Task: estimate the r²SCAN result for an O atom (bonded to 2 In and 2 Zn; 2.70 Å from the defect) at an O vacancy holding one H (charge +1; as H on metal; the missing O was bonded to 2 In, 1 Ga and 1 Zn; nearest metals Zn at 2.1 Å, Ga at 2.2 Å, In at 2.6 Å, In at 2.7 Å and Ga at 3.3 Å) in low-density a-InGaZnO4 model with ρ = 4.75 g·cm⁻³ (remark: not checked against measurements; a learned potential made the glass; without the cell's charged background, about 0.2 eV higher per unit of positive charge; with the core hole its sign may differ).
Answer: initial-state O 1s binding-energy shift (relative to its element's mean in the defect-free film) 0.07 eV and initial-state O 1s binding-energy shift (relative to the same atom without the defect) 0.59 eV